compound  space group  system  method  remark  result
Be4HfTi3Si4  P2/m  -  DFT (PBEsol)  -  density of states within about 0.4 eV of the Fermi level 0.275 states/eV per atom
Co2AgPd  P-6m2  uniaxial [1-100] strain of +0.8%  DFT (PBE)  -  density of states within about 0.4 eV of the Fermi level 1.123 states/eV per atom; spin polarisation near the Fermi level -73.34 %; largest spin moment on one atom 1.941 μB; energy relative to the unstrained cell 0.493 meV/atom; uniaxial stress, positive in tension 1.418 GPa
CdNiS2  Fd-3m  -  rVV10  -  density of states within about 0.4 eV of the Fermi level 0.629 states/eV per atom
Sn3GePb3  Cm  -  r2SCAN meta-GGA  -  density of states within about 0.4 eV of the Fermi level 0.169 states/eV per atom
MoRe3S4Te4  R3m  -  DFT-LDA  doubtful  density of states within about 0.4 eV of the Fermi level 0.241 states/eV per atom
RuAl2B6  R-3m  R-3m configuration, 67% heteroatomic pairs  DFT (PBEsol)  -  density of states within about 0.4 eV of the Fermi level 0.408 states/eV per atom
Ru2PtAg  P3m1  at 12 GPa  LDA (VWN)  -  density of states within about 0.4 eV of the Fermi level 0.664 states/eV per atom
ordered PtS0.5Se1.5  P2/m  -  optB88-vdW  doubtful: the average over energy may be far from the value at the Fermi level itself, and can even change the other way  density of states within about 0.4 eV of the Fermi level 0.224 states/eV per atom
SnSi2  Cm  in the GeSi2 lattice  DFT (PBEsol)  doubtful  density of states within about 0.4 eV of the Fermi level 0.099 states/eV per atom
LaCoAl4  Pmma  uniaxial [001] strain of -1.6%  DFT (PBEsol)  -  density of states within about 0.4 eV of the Fermi level 0.300 states/eV per atom; energy relative to the unstrained cell 2.147 meV/atom; uniaxial stress, positive in tension -2.447 GPa
Sn5Ge7  P3  shear strain of +3.6% between the [0001] and [11-20] directions  DFT (PBEsol)  -  density of states within about 0.4 eV of the Fermi level 0.137 states/eV per atom
Ru3NiPt2Al6  Cmmm  -  TPSS  -  density of states within about 0.4 eV of the Fermi level 0.280 states/eV per atom